Formula & Case & Theory & Remark & Molecular ΔE_ads (negative for binding) [eV] \\
\hline
clean W(110) & bis(ethylbenzene)molybdenum adsorbed on a full inhibitor layer of aniline (bound by aniline → C6H6N* + ½ H2; 2.0 per nm²), simulation cell cross-section 1.48 nm² & rev-vdW-DF2//r2SCAN+rVV10 & not checked against measurements; a structure isn't fully relaxed & -1.01 \\